Calculated properties

Calculations on Cd$_{5}$Al$_{3}$ (space group P4/mmm) with LDA yield a density of states within about 0.2 eV of the Fermi energy of 0.353 states/eV per atom.
With vdW-DF3-opt1, we obtain for MgAu$_{3}$B (space group Pm-3m) a density of states within about 0.2 eV of the Fermi energy of 0.301 states/eV per atom, an elastic stiffness constant C$_{11}$ of 227.8 GPa, an elastic stiffness constant C$_{12}$ of 75.84 GPa and an elastic stiffness constant C$_{44}$ of -5.98 GPa.
Calculations on SrAu2Al3 (space group P6/mmm) with MS2 yield a density of states within about 0.2 eV of the Fermi energy of 0.326 states/eV per atom.
With LDA, we obtain for AgCuNiSnTe4 (space group I-4) a density of states within about 0.2 eV of the Fermi energy of 0.667 states/eV per atom.
With HSE06, we obtain for LaCu$_{2}$Ga$_{3}$ (space group P6/mmm) (-1.6% equibiaxial strain in (10-10)) a density of states within about 0.2 eV of the Fermi energy of 0.248 states/eV per atom and a mean biaxial stress (tension positive) of -2.312 GPa.
With HSE06, we obtain for TaMo$_{2}$ (space group Cmcm) a density of states within about 0.2 eV of the Fermi energy of 0.350 states/eV per atom.
Calculations on IrZn2Ge (space group P63/mmc) with HSE06 yield a density of states within about 0.2 eV of the Fermi energy of 0.157 states/eV per atom.
With LDA, we obtain for PdCuSc$_{2}$ (space group Fm-3m) a density of states within about 0.2 eV of the Fermi energy of 0.715 states/eV per atom and a mean Fermi velocity ⟨v$_{F}$⟩ of 4.890 10⁵ m/s.
Calculations on Hf$_{2}$Ti$_{2}$CN$_{3}$ (space group Pmmm) with LDA yield a density of states within about 0.2 eV of the Fermi energy of 0.344 states/eV per atom.
Calculations on Ag$_{2}$AsS$_{3}$ (space group Imm2) with optB88-vdW yield a density of states within about 0.2 eV of the Fermi energy of 0.516 states/eV per atom.
Calculations on BaSr$_{2}$InO (space group P4/mmm) with revTPSS yield a density of states within about 0.2 eV of the Fermi energy of 0.818 states/eV per atom.
Calculations on Sr$_{2}$PtAgN (space group P4/mmm) with LDA yield a density of states within about 0.2 eV of the Fermi energy of 0.355 states/eV per atom.
Calculations on Y$_{3}$Mg$_{2}$Al (space group P4/mmm) (at the lattice parameters of Y$_{3}$Ag$_{2}$Al) with PBEsol yield a density of states within about 0.2 eV of the Fermi energy of 0.937 states/eV per atom, a direction-averaged ω$_{p}$ of 2.667 eV, a free-carrier plasma energy in the ab plane of 2.567 eV, an unscreened plasma frequency along c of 2.856 eV, a direction-averaged ρλ of 17.59 10⁻¹⁶ Ω m² and a resistivity–mean free path product in the basal plane of 19.11 10⁻¹⁶ Ω m².
Calculations on CoB (space group Pnma) with LDA yield a density of states within about 0.2 eV of the Fermi energy of 0.211 states/eV per atom.
With PBEsol+SOC, we obtain for MgZr3P (space group Pm-3m) a density of states within about 0.2 eV of the Fermi energy of 0.685 states/eV per atom.
With PBEsol, we obtain for Cu3AsSe4 (space group I-42m) (+1.6% uniaxial strain along [001]) a density of states within about 0.2 eV of the Fermi energy of 0.341 states/eV per atom, a strain energy of 0.708 meV/atom and an applied uniaxial stress (σ > 0 for tension) of 0.693 GPa.
With r2SCAN, we obtain for Ir$_{3}$Zn (space group I4/mmm) a density of states within about 0.2 eV of the Fermi energy of 0.522 states/eV per atom, a mean Fermi velocity ⟨v$_{F}$⟩ of 4.908 10⁵ m/s, a direction-averaged ω$_{p}$ of 5.176 eV, a free-carrier plasma energy in the ab plane of 5.645 eV, an unscreened plasma frequency along c of 4.076 eV and a direction-averaged ρλ of 10.39 10⁻¹⁶ Ω m².
Calculations on Ti$_{2}$CuPb (space group P4/mmm) with HSE06 yield a density of states within about 0.2 eV of the Fermi energy of 0.680 states/eV per atom and a mean Fermi velocity ⟨v$_{F}$⟩ of 3.759 10⁵ m/s.
Calculations on VPd$_{2}$ (space group Immm) (-2.4% axial strain along [001] at fixed cross-section) with HSE06 yield a density of states within about 0.2 eV of the Fermi energy of 0.623 states/eV per atom, a mean Fermi velocity ⟨v$_{F}$⟩ of 5.385 10⁵ m/s, a strain energy of 8.343 meV/atom and an applied uniaxial stress (σ > 0 for tension) of -8.445 GPa.
With vdW-DF3-opt2, we obtain for Nb$_{2}$Mo$_{3}$Al (space group R-3m) a density of states within about 0.2 eV of the Fermi energy of 0.497 states/eV per atom.
Calculations on Ag$_{5}$Pd (space group P-62m) (at the lattice parameters of Ag$_{5}$In) with optB88-vdW yield a density of states within about 0.2 eV of the Fermi energy of 0.289 states/eV per atom.
With HSE06, we obtain for Pd$_{3}$Au (space group I4/mmm) (remark: doubtful) a density of states within about 0.2 eV of the Fermi energy of 1.014 states/eV per atom and a mean Fermi velocity ⟨v$_{F}$⟩ of 3.301 10⁵ m/s.
With optB86b-vdW, we obtain for NbF$_{4}$ (space group I4/mmm) a density of states within about 0.2 eV of the Fermi energy of 0.675 states/eV per atom.
With vdW-DF-C09, we obtain for V2ZnN (space group R-3m) a density of states within about 0.2 eV of the Fermi energy of 0.600 states/eV per atom and a mean Fermi velocity ⟨v$_{F}$⟩ of 3.158 10⁵ m/s.